DFT results

KCs₂Br₃ [P3̄m1] / r²SCAN+rVV10 / formation energy -2.00 eV/atom